* Ge2Sb2Te5 in Cm, #8, (0 1 0) facet, 12.0 Å thick film: LDA EA 4.3 eV
* In4AlGaAs6 in Cm, #8, (0 1 0) facet, 6.3 Å thick film: r2SCAN EA 4.3 eV
* wurtzite BN, (11-20) facet, 12.8 Å thick film: PBEsol EA 2.8 eV [observed: BN (cubic, F-43m): electron affinity -0.3 eV]
* Sn2SSe in Pmc21, sheet, 3 layers: PBE (remark: doubtful) EA 3.8 eV
* GaSe in P-6m2, #187, nanosheet, 3-layer slab: PBE+D3(BJ) EA 4.1 eV [observed: GaSe (phase not stated): electron affinity 3.35 eV]
* InGaAlAs3 in Imm2, (010) surface, 10.3 Å film: SCAN EA 4.2 eV
* Hg2SSe in Cm, (010) surface, 10.6 Å film: PBE EA 4.7 eV
* diamond cubic Si in Fd-3m, (111) surface, 9.4 Å film, hydrogen-capped: HSE06@PBE EA 3.4 eV
* CdHgTe2 in P3m1, #156, (11-20) facet, 4.6 Å thick film: r2SCAN EA 3.4 eV
* MgPbSeTe in R3m, #160, (11-20) facet, 6.4 Å thick film: HSE06@PBE EA 3.7 eV
* alpha-SnS, (0 1 0) facet, 4.0 Å thick film: HSE06 EA 3.6 eV [observed: SnS (Pnma): electron affinity 3.65 eV (single crystal, 300 K, XPS and IPES)]
* Ga4PAsSb2 in Cm, #8, (0 1 0) facet, 6.2 Å thick film: rSCAN EA 4.9 eV